First-principles data

## RhPt7B in I4mm, no. 107
r2SCAN meta-GGA results
V/N: 14.4 Å^3/atom

## TlAlS2 in I4/mcm
r²SCAN+rVV10 results
V/N: 23.2 Å^3/atom